With RPBE on r2SCAN geometries, we obtain for Sn at an Ta site in a-TaC (mean over sites) (remark: not checked against measurements; a learned potential made the glass) a formation energy of the substitutional atom, bulk Sn and Ta references of 3.77 eV.
With HSE06, we obtain for the point defect S$_{\mathrm{O}}$ in alpha-quartz SiO$_2$ (charge +1, spin 1/2, about C1 symmetry) a total oxygen spin population of 0.17 electrons, a total sulfur spin population of 0.83 electrons and a total silicon spin population of -0.01 electrons.
With r2SCAN+rVV10//rev-vdW-DF2, we obtain for the reaction Ti(CH3CH(CH3)O)(NH2)* → Ti(CH3CH(CH3)O)* + NH2* on N/Ti-terminated TiN(100) (remark: the same calculation in rev-vdW-DF2 missed its lab check) an activation barrier relative to the adsorbed reactant of 2.08 eV.
With PBEsol ΔSCF on r2SCAN+rVV10 geometries, we obtain for a C atom (in C4H12N2Si; bonded to 3 H and N; one of 4 alike) of reacted SiH2(NMe2)2 (split into C4H12N2Si (on Al and Ru) and 2 × H (on Ru)) on bare RuAl(110) (coverage 1.00 per nm²) (remark: not checked against measurements; other products may be lower; the hole is probably overscreened in this small cell; a charge-transfer final state, so the main line may lie higher) a core-level C 1s binding-energy shift (relative to C bonded to 3 H and N in gaseous SiH2(NMe2)2, after adding the adsorbate-free surface's work function) of -0.70 eV.